{"formula": "[CdCl2(H2O)4](aq)", "case": "singlet octahedral complex", "xc": "ωB97M-V/SMD//B3LYP-D4 with no outer waters", "q_IAO(Cd) [e]": 1.49, "mean IAO ligand charge ⟨q(Cl)⟩ [e]": -0.83, "average net charge per water ligand from IAO population analysis [e]": 0.04, "most positive H atomic charge (IAO) [e]": 0.424}
{"formula": "[CdF(OH)(H2O)3](aq)", "case": "distorted trigonal bipyramidal, singlet", "xc": "ωB97M-V/SMD//B3LYP-D4 with no outer waters", "remark": "a structure keeps a stray imaginary mode", "q_IAO(Cd) [e]": 1.57, "Knizia IAO charge on the ligated F atom [e]": -0.88, "average net charge per water ligand from IAO population analysis [e]": 0.05, "IAO partial charge of the OH ligand [e]": -0.83, "most positive H atomic charge (IAO) [e]": 0.428}
{"formula": "Cd(C2H4O7P2)(H2O)4²⁻ ion in water solution", "case": "distorted octahedral, singlet, ligand bound by 2 phosphoryl O, protonated at alcohol O; ligand, in any protonation state: 1-hydroxyethane-1,1-diphosphonate", "xc": "ωB97M-V/SMD//B3LYP-D4 with no outer waters", "q_IAO(Cd) [e]": 1.57, "intrinsic atomic orbital charge on the 1-hydroxyethane-1,1-diphosphonate ligand [e]": -3.52, "average net charge per water ligand from IAO population analysis [e]": -0.01, "most positive H atomic charge (IAO) [e]": 0.431}
{"formula": "monocation [Cd(C3H3N2)(H2O)5]⁺ in water solution", "case": "octahedral, singlet, ligand bound by 1 ring N; ligand, in any protonation state: pyrazole", "xc": "ωB97M-V/SMD//B3LYP-D4 with no outer waters", "q_IAO(Cd) [e]": 1.56, "intrinsic atomic orbital charge on the pyrazole ligand [e]": -0.73, "average net charge per water ligand from IAO population analysis [e]": 0.03, "most positive H atomic charge (IAO) [e]": 0.431}